Rh8Ni (I4/mmm) | PBEsol | E_f 0.0 eV atom⁻¹
WMoPt4 (P4/mmm) | r2SCAN | E_f -0.3 eV atom⁻¹
tetragonal Ru₂RhAl₃ (P4/mmm) | WC (remark: doubtful: it includes the strain energy of another functional's geometry) | E_f -0.8 eV atom⁻¹
In2Al3P4Sb (R3m) | LAK (remark: doubtful: it includes the strain energy of another functional's geometry) | E_f -0.5 eV atom⁻¹
trigonal Sc₃UCo₆Ge₂ (P3m1) | HSE06 | E_f -0.1 eV atom⁻¹
tetragonal Ir₃CuZn₄ (I4/mmm) | PET-MAD-S 1.6 (machine-learned potential) | E_f -0.2 eV atom⁻¹
monoclinic Pb₆STe₅ (C2/m) | HSE06 | E_f -0.5 eV atom⁻¹
tetragonal Hf₂Zn (I4/mmm) | LDA (remark: doubtful: it includes the strain energy of another functional's geometry) | E_f -0.2 eV atom⁻¹
tetragonal Zr₂NbBi (P4/mmm) | r2SCAN | E_f -0.2 eV atom⁻¹
Cs2Pt2NiSe4 (Fmmm) | r2SCAN | E_f -0.8 eV atom⁻¹
monoclinic Be₃HgMgZnTe₆ (Cm) | r²SCAN+SOC (remark: doubtful: it includes the strain energy of another functional's geometry) | E_f -0.5 eV atom⁻¹
triclinic Ag₂Al₂S₂TeSe (P1) | PBEsol | E_f -0.6 eV atom⁻¹
Na4TlI5 (Immm) | MS-B86bl (remark: doubtful: it includes the strain energy of another functional's geometry) | E_f -1.2 eV atom⁻¹
monoclinic MgHg₂Se₃ (Cm) | r2SCAN | E_f -0.6 eV atom⁻¹
monoclinic La₃Ni₄Ga₂ (C2/m) | r2SCAN (remark: doubtful: it includes the strain energy of another functional's geometry) | E_f -0.5 eV atom⁻¹
tetragonal Sr₂AgSbO₆ (I4/m) | LAK | E_f -2.0 eV atom⁻¹